Computed values

Calculations on a free-standing (010) film of 6 cation layers cut from polar orthorhombic (Pca21) Hf0.5Zr0.5O2 (polar axis c, Hf and Zr in alternate planes, with 2 HCl taken up on each face per 27 Å² cell) with HSE06 on r2SCAN+rVV10 geometries (remark: not checked against measurements; sensitive to the arrangement of H; the k-mesh can miss a band edge) yield an ionisation energy I (mean of top and bottom faces) of 8.64 eV, an electron affinity averaged over both surfaces of 3.85 eV and a theoretical energy gap (counting any surface states) of 4.79 eV.
Calculations on the dissociative attachment process e + RuO₂F → F⁻ + RuO₂ in the gas phase with B2GP-PLYP-D3(BJ)//ωB97X-D3(BJ) (remark: not checked against measurements) yield a 0 K thermochemical threshold energy of 0.81 eV.
Calculations on the reaction Ir(CH2CHCH2)3* + H* → Ir(CH2CHCH2)2* + CH3CHCH2* on Ir(211) with harmonic transition-state theory on r2SCAN+rVV10//rev-vdW-DF2 (remark: the same calculation in rev-vdW-DF2 missed its lab check on barriers; a much lower path may exist; only an estimate, as no saddle converged) yield a common logarithm of the rate constant of the forward reaction in s⁻¹ per site, at 200 °C and unit coverages of -6.8, a common logarithm of the rate constant of the forward reaction in s⁻¹ per site, at 300 °C and unit coverages of -3.2, a common logarithm of the rate constant of the forward reaction in s⁻¹ per site, at 400 °C and unit coverages of -0.7 and a common logarithm of the rate constant of the back reaction in s⁻¹ per site, at 300 °C and unit coverages of -8.3.
Calculations on HCO adsorbed on Rh(111) already carrying 9.9 CO adsorbates per square nanometre (slab area 1.01 × 10⁻¹⁴ cm² per cell) with rev-vdW-DF2 (remark: this method missed its lab check on clean surfaces) yield a formation energy (gas-phase references: CH₄, H₂O, H₂) of 1.60 eV.
Calculations on Ir_6 cluster supported on a WSe₂ monolayer (lowest-energy structure found, unreacted with the surface) with HSE06+D3(BJ)//r2SCAN+rVV10 (remark: the same calculation in r2SCAN+rVV10 missed its lab check; rests on an intact structure that is metastable against reacting with the surface) yield a fragmentation energy, N → 4 + 2 atoms, both fragments adsorbed of 4.05 eV.
Calculations on the reaction MoF6 → MoF5* + F* on a-TiO₂ (4.1 OH/nm²) (surface cell area 1.46 nm², p = 10 Pa) with transition-state theory on ωB97M-V//r2SCAN+rVV10 (remark: r2SCAN+rVV10 missed its lab check on sticking probabilities; a lower path may exist; one patch of a glass that a learned potential made) yield a log10 of the rate constant from the adsorbed state in s⁻¹ at 250 °C of 9.0.
Calculations on an O atom (neighbours Zn at 2.09 Å (which has 3 O), In at 2.10 Å (6 O), In at 2.25 Å (5 O), In at 2.33 Å (6 O); 2.57 Å from the defect) at an O vacancy (charge 0; the missing O was bonded to 1 In, 1 Ga and 2 Zn; nearest metals Zn at 1.5 Å, Ga at 2.0 Å, Zn at 2.3 Å, In at 2.9 Å and Ga at 3.3 Å) in non-crystalline InGaZnO₄ (spectrum broadened by 1 eV, photon energies calibrated using the experimental ZnO peak) with r2SCAN with half a core hole (remark: not checked against measurements; a learned potential made the glass) yield an absolute height of the 1st of 3 peaks in the oxygen K-edge absorption spectrum of 1.02 Mb, a X-ray absorption cross-section σ at the 2nd of 3 O K-edge peaks of 1.04 Mb and an O K-edge XAS peak height (absolute cross section, 3rd of 3 peaks) of 0.76 Mb.
Calculations on Pt_2 on TiN(111) with the next N plane completely substituted by F (minimum-energy geometry found, adsorbate–surface reaction allowed) with r2SCAN+rVV10 (remark: this method missed its lab check; may include a change of the surface itself; it reacts with the surface, and a lower structure may well be missing; an idealized termination) yield an Eb = [n E_adatom/slab − E_cluster/slab − (n − 1) E_slab]/n of 0.77 eV, an energy per atom above the bulk-metal reference of 1.61 eV and an Eb/n relative to isolated gas-phase atoms (positive = bound) of 4.49 eV.